First-principles data

sapphire (Al2O3), Pt_Al center, charge 0, spin 1/2, about C1 symmetry, nucleus: O with 3 Al at 1.80 to 1.92 Å and 1 Pt at 2.14 Å, 2.14 Å from the atom with the most spin; HSE06; isotropic ¹⁷O hyperfine coupling a: -101 MHz; axial ¹⁷O hyperfine coupling b (A∥ = a + 2b): -24.5 MHz; quadrupole coupling eQVzz/h of ¹⁷O: 2.60 MHz; field-gradient asymmetry η: 0.64; net spin on the atom (in its Voronoi cell): 0.141 electrons; net s spin on the atom (in its PAW sphere): 0.012 electrons
γ-InSe (R3m) with Si on 2% of the In sites (3.4×10²⁰ cm⁻³), bulk layered crystal, periodic array of neutral dopants, site beside 3 Se and 1 In (in its layer's lower half, along z), at the undoped r2SCAN+rVV10 lattice, site symmetry 3m, no spin-orbit coupling; r²SCAN on r²SCAN+rVV10 geometries (remark: the same calculation in HSE06 missed its lab check; another form is close in energy, and other methods may prefer it; the sampled k-points may miss some valleys); optical effective mass of the electrons: 0.337 m_e; unscreened plasma energy: 1.18 eV
non-crystalline HfSiO4, reaction Si-O + NH3 → Si-NH2 + H-O of one molecule with one Si-O bond, one 1.59 Å bond screened for low product energy, nearest neighbours 4 O for the attacked Si and 1 Si plus 1 Hf for the leaving O, whose bond angle is 103°; transition-state theory on r²SCAN+rVV10 (remark: not checked against measurements; a learned potential made the glass; the highest of 2 saddles; no tunnelling or back reaction); log10 of the prefactor in s⁻¹ (including the zero-point term, 25 °C): 15.9; log10 of the prefactor in s⁻¹ (including the zero-point term, 400 °C): 14.4; log10 of the prefactor in s⁻¹ (including the zero-point term, 900 °C): 14.0
reaction between surface-bound Si3H8 and one fluorine adatom that leaves SiH3SiH2SiH2 and HF adsorbed on the Si-terminated (10-11) face of hexagonal MoSi2; harmonic transition-state theory on RPBE//rev-vdW-DF2 (remark: a bond is so stretched that an adsorbate may be little more than its pieces; the surface itself rearranges); log10 of the backward rate constant in s⁻¹ (300 °C, per site at unit coverages): 1.5
mono-Cl-terminated Si(100)-(2×1) (one Cl bonded to each dimer atom), etch step F(g) → F (on the site's own Si), with the surface's Si-Si (the named bond) parted (the first reaction of F• near the Si-Si back bond of (*Si)2SiCl2; once the site has reacted with 1 Cl2), 1.18 nm² supercell; rev-vdW-DF2//r²SCAN+rVV10 (remark: not checked against measurements; includes the strain of a crowded layer); adsorption energy before reaction (negative if bound): -0.90 eV
reaction of SiBr3OH with H2O to form SiBr2(OH)2 and HBr in the gas phase; ωB97M-V//ωB97X-D3(BJ) (remark: this method missed its lab check on activation energies; part of the path wasn't followed, so the barrier may be higher); activation enthalpy at 298 K (from separated reactants, singlet path): 51.6 kJ/mol
4H-SiC (space group No. 186), complex formed by F substituting for C and vanadium substituting for Si, 4H polytype, charge 0, spin 1, on the hexagonal site of Si and the quasi-cubic site of C, about Cs symmetry, nucleus: Si with 4 C at 1.85 to 1.91 Å, 3.09 Å from the atom with the most spin, mean of 2 alike; HSE06; net spin on the atom (in its Voronoi cell): 0.013 electrons; net s spin on the atom (in its PAW sphere): 0.004 electrons; net p spin on the atom (in its PAW sphere): 0.005 electrons
the reaction Hf(N(CH3)2)3Cp(g) + 2 SiH4(g) → HfSi2(s) + 4 C2H4(g) + 3 HCN(g) + 6 H2(g); rev-vdW-DF2 (remark: this method missed its lab check, putting depositions too far uphill); electronic reaction energy: 7.83 eV; reaction free energy with each gas at 1 bar (200 °C): 0.13 eV; reaction free energy with each gas at 1 bar (300 °C): -1.26 eV; reaction free energy with each gas at 1 bar (400 °C): -2.65 eV
rhombohedral Bi2Se3 (space group R-3m), Ca on Bi's site, with the pure elements as reservoirs; r²SCAN+rVV10 with HSE06 band edges (remark: not checked against measurements); formation energy with Fermi level in mid gap: -3.22 eV; most stable charge with Fermi level in mid gap: -1 e
amorphous mixed oxide of indium, gallium and zinc in the atomic proportions 2:3:1, 16 O atoms (those within 4 Å of the defect) at an O vacancy holding one H (charge -1; as H on metal; the missing O was bonded to 1 In, 2 Ga and 1 Zn; nearest metals Ga at 1.6 Å, Ga at 1.8 Å, Zn at 2.5 Å, In at 2.8 Å and Ga at 3.3 Å); r²SCAN (remark: not checked against measurements; a learned potential made the glass; metals trap two of the electrons, and in HSE06 such forms are almost never as stable as charge +1; without the cell's charged background, about 0.2 eV higher per unit of positive charge); mean initial-state O 1s binding-energy shift (relative to the same atoms without the defect): -0.08 eV
gas-phase ligand-exchange reaction WO2Cl2 + Al(C2H5)3 → WO2(C2H5)Cl + Al(C2H5)2Cl; r²SCAN-D4//ωB97X-D3(BJ) (remark: not checked against measurements); reaction enthalpy at 298 K: -63.6 kJ/mol
CHOH adsorbed on Si-terminated HfSi(210) (axes b < c < a); r²SCAN+rVV10//rev-vdW-DF2 (remark: the same calculation in rev-vdW-DF2 missed its lab check); formation energy (against CH4(g), H2O(g) and H2(g)): 1.24 eV